Calculations on iron at the Σ5 (210)[001] symmetric tilt grain boundary in bcc molybdenum (Mo substitutional site, 0.3 Å off the boundary plane, 1 solute/0.89 nm²) with r2SCAN meta-GGA (remark: this method missed its lab check) yield an impurity segregation energy with respect to the substitutional position in bulk Mo (negative = attractive) of -0.61 eV. With r2SCAN meta-GGA, we obtain for nickel at the coincidence-lattice interface between the (110) face of Mo and the (0001) face of Ti (site: most stable interstitial, area per solute: 1.05 nm², matched surface cells: 15:14, rotation: 0.4°, Ti strain: 1.4% and -0.6%) (remark: not checked against measurements; an idealized interface, with no sites tried inside the Ti; the partner has distorted; may depend strongly on the coverage) an impurity segregation energy with respect to the substitutional position in bulk Mo (negative = attractive) of -2.01 eV.